First-principles data

| Crystal | Space group | System | Functional | Remark | Result |
|---|---|---|---|---|---|
| Au₇Ag₂In₂(110) | C2/m | 18.6 Å thick | r2SCAN+SOC | - | DOS within ~0.2 eV of E_F 0.294 states/eV per atom |
| HfZrPd4In2 | P-6m2 | (11-20) surface, 8.9 Å film | r2SCAN | - | DOS within ~0.2 eV of E_F 0.672 states/eV per atom |
| Ag2CrO2 | - | (10-10) film, about 10 Å thick | PBEsol | - | DOS within ~0.2 eV of E_F 0.308 states/eV per atom; spin polarization ratio near the Fermi energy 72.77 %; largest single-site spin moment (m_max) 2.357 μ_B |
| AgGeSeS₂ | C2/m | - | rVV10 | - | DOS within ~0.2 eV of E_F 0.567 states/eV per atom; Voigt–Reuss–Hill shear modulus 11.82 GPa; E_Hill 31.33 GPa; VRH Poisson's ratio 0.325 |
| Pd5Sn | Cmme | (110) surface, 6.8 Å film | WC | - | DOS within ~0.2 eV of E_F 0.979 states/eV per atom |
| FeB-type ZrGe(001) | - | 8.1 Å thick | r2SCAN+SOC | - | DOS within ~0.2 eV of E_F 0.526 states/eV per atom |
| Zr₃Al₂O(001) | P4₁32 | 3.7 Å thick | PBEsol | - | DOS within ~0.2 eV of E_F 1.031 states/eV per atom |
| HfPtSi₂(010) | Pmn2₁ | 11.4 Å thick | r2SCAN | doubtful | DOS within ~0.2 eV of E_F 0.291 states/eV per atom |
| Ag₂PdSn(112̄0) | P6̄m2 | 4.5 Å thick | HLE17 | doubtful | DOS within ~0.2 eV of E_F 0.457 states/eV per atom |
| NbWTe₄ | Cm | - | vdW-DF2 | - | DOS within ~0.2 eV of E_F 0.543 states/eV per atom |
| Y₆Bi₅Te(010) | C2/m | 19.8 Å thick | LDA | - | DOS within ~0.2 eV of E_F 0.352 states/eV per atom |
| V | Im-3m | (001) surface, 5.9 Å film | r2SCAN+rVV10 | doubtful | DOS within ~0.2 eV of E_F 1.274 states/eV per atom; spin polarization ratio near the Fermi energy 39.13 %; largest single-site spin moment (m_max) 1.309 μ_B |
| La₂Ir₂Pt₂P₃ | I4̄m2 | - | PBEsol | - | DOS within ~0.2 eV of E_F 0.346 states/eV per atom; Voigt–Reuss–Hill shear modulus 78.55 GPa; E_Hill 204.8 GPa; stiffness matrix element C11 282.8 GPa; stiffness matrix element C12 126.1 GPa; stiffness matrix element C13 115.6 GPa |
| Cu₂SbTe₃(010) | Cc | 14.7 Å thick | r2SCAN | - | DOS within ~0.2 eV of E_F 0.467 states/eV per atom |
| Pt3Al | Pm-3m | (311) surface, 4.7 Å film | PBEsol | - | DOS within ~0.2 eV of E_F 0.679 states/eV per atom |
| RuPt₂Al₄(0001) | R3̄m | 13.7 Å thick | PBEsol | - | DOS within ~0.2 eV of E_F 0.378 states/eV per atom |